Q: What does r²SCAN+rVV10 give for the etch step *Ga + *OH + HCl(g) + H2O(g) → *Ga-Cl + H2O(g) + H2O(g) (HCl turning OH into H2O, with H2O as the proton's relay) on GaN(10-10), with one OH on each top Ga and one H on each top N (0.99 nm² cell)?
A: The r(Ga–Cl) (newly formed bond, product) is 2.20 Å.